Simulation summary

Nb2RuPd5 [Pbam] was studied in r2SCAN+D3(BJ)-ATM, where its average DOS within approximately ±0.4 eV of the Fermi level equals 0.591 states/eV per atom.

Within DFT (PBEsol), Mo substituting for Ti (site 1 of 6) in Ti2CN [P3m1] (1 in 24) is found to have an average DOS within approximately ±0.4 eV of the Fermi level of 0.335 states/eV per atom.

Within MS0, Rh7Co [No. 225] (remark: not the ground state) is found to have an average DOS within approximately ±0.4 eV of the Fermi level of 1.060 states/eV per atom, a spin polarisation near the Fermi level of 7.96 % and a maximum spin magnetic moment on a single atom of 2.256 μ_B.

Neutral antisite Al on the Co sublattice (Al(Co)) (site 2 of 2) in TaCo6Al [No. 187] (simulation box of 24 atoms) was studied in r2SCAN meta-GGA, where its average DOS within approximately ±0.4 eV of the Fermi level equals 0.778 states/eV per atom, its spin polarisation near the Fermi level equals -53.87 %, its total spin moment ms of the cell equals 17.08 μ_B and its maximum spin magnetic moment on a single atom equals 1.460 μ_B.

TiCu3Ag5 [Imm2] was studied in HSE06 hybrid DFT, where its average DOS within approximately ±0.4 eV of the Fermi level equals 0.369 states/eV per atom, its spin polarisation near the Fermi level equals 21.90 % and its maximum spin magnetic moment on a single atom equals 1.305 μ_B.

Within vdW-DF-C09, a neutral missing Si atom (v(Si)) (site 8 of 10) in GeSi13C2 [No. 8] (simulation box of 32 atoms) is found to have an average DOS within approximately ±0.4 eV of the Fermi level of 0.169 states/eV per atom.

A Ta dopant on a Nb site (Ta(Nb)) in Rb2NbCl6 [No. 225] (1 of 4 replaced) was studied in DFT (PBEsol), where its average DOS within approximately ±0.4 eV of the Fermi level equals 0.754 states/eV per atom.

Within r2SCAN meta-GGA, Pt8GaCu7 [P2/m] (far pair) is found to have an average DOS within approximately ±0.4 eV of the Fermi level of 0.461 states/eV per atom.

TaMnPt2 [No. 123] was studied in r2SCAN meta-GGA, where its average DOS within approximately ±0.4 eV of the Fermi level equals 0.390 states/eV per atom, its spin polarisation near the Fermi level equals -38.40 % and its maximum spin magnetic moment on a single atom equals 3.136 μ_B.

Ta substituting for Nb (15-fold site) in Nb4Cu3 [Cmmm] (1 in 16) was studied in r2SCAN+D3(BJ)-ATM+SOC, where its average DOS within approximately ±0.4 eV of the Fermi level equals 0.842 states/eV per atom.

Within HSE06 hybrid DFT, CuAuSn [No. 139] is found to have an average DOS within approximately ±0.4 eV of the Fermi level of 0.244 states/eV per atom.

Nb2PtNi [No. 123] was studied in HSE06 hybrid DFT, where its average DOS within approximately ±0.4 eV of the Fermi level equals 0.532 states/eV per atom.

Neutral antisite Hf on the Rh sublattice (Hf(Rh)) in HfZr2Rh2NiAl3 [No. 8] (simulation box of 27 atoms) was studied in GAM, where its average DOS within approximately ±0.4 eV of the Fermi level equals 0.607 states/eV per atom.

Within DFT (PBEsol), Nb2Ru2Au [No. 127] is found to have an average DOS within approximately ±0.4 eV of the Fermi level of 0.665 states/eV per atom.

Within HSE06 hybrid DFT, a neutral missing Hf atom (v(Hf)) (13-fold site) in Co2Hf3Si4 [No. 12] (simulation box of 27 atoms) is found to have an average DOS within approximately ±0.4 eV of the Fermi level of 0.356 states/eV per atom.

A B dopant on a N site (B(N)) in Ti3InN [No. 65] (1 of 6 replaced) was studied in WC, where its average DOS within approximately ±0.4 eV of the Fermi level equals 0.687 states/eV per atom.